{"formula": "Ta₂VRu", "sg": "No. 123", "xc": "r2SCAN", "nearest-neighbour Ta–Ru distance [Å]": 2.72, "nearest-neighbour Ta–V distance [Å]": 2.72}
{"formula": "Rb₂Bi₂USe₆", "sg": "No. 12", "xc": "r2SCAN+rVV10", "mean Bader basin volume V_Bader of Rb [Å3]": 29.5, "mean Bader basin volume V_Bader of Bi [Å3]": 23.8, "mean Bader basin volume V_Bader of U [Å3]": 21.1, "mean Bader basin volume V_Bader of Se [Å3]": 38.0}
{"formula": "Sr2AuGaP", "sg": "P21/m", "xc": "r2SCAN+rVV10", "density of states at the Fermi level [per eV per atom]": 0.34}
{"formula": "Ca3V2Si3O12", "sg": "P-1", "xc": "r2SCAN+U", "single-crystal elastic constant C24 [GPa]": 2.6, "single-crystal elastic constant C25 [GPa]": -1.2, "single-crystal elastic constant C26 [GPa]": 3.9, "single-crystal elastic constant C34 [GPa]": -4.4, "single-crystal elastic constant C35 [GPa]": 3.5, "single-crystal elastic constant C36 [GPa]": -1.3}